Simulation summary

At the r2SCAN level, Al2 Ga3 Sr3 (Cmcm, no. 63) (remark: metallic, and in good metals electrons carry most of the heat) shows a B/G of 1.32, a compressional wave velocity of 4.50 km/s, a speed of sound (transverse waves) of 2.77 km/s, an average elastic wave velocity v_m of 3.05 km/s, a Θ_D of 308 K and a theoretical minimum κ_L of 0.64 W m-1 K-1.

At the r2SCAN level, Au2 La2 Rh1 (C2/m, no. 12) shows a bulk elastic modulus of 72 GPa.

According to r²SCAN with spin–orbit coupling, As2 N1 Sr4 (I4/mmm, no. 139) has a magnetic anisotropy energy density of 0.11 MJ/m³ and a MAE of 0.14 meV per magnetic atom.

According to r2SCAN, CsRb2K(TeO3)2 (P321) has a size of the Rb NMR quadrupolar coupling C_Q of 8.14 MHz, a maximum rubidium nuclear quadrupole resonance (NQR) frequency of 4.07 MHz, an electric field gradient (EFG) V_zz at potassium nuclei of -0.58 ×10²¹ V/m², a K quadrupolar asymmetry parameter η_Q of 0.00, a size of the K NMR quadrupolar coupling C_Q of 0.841 MHz and a maximum potassium nuclear quadrupole resonance (NQR) frequency of 0.420 MHz.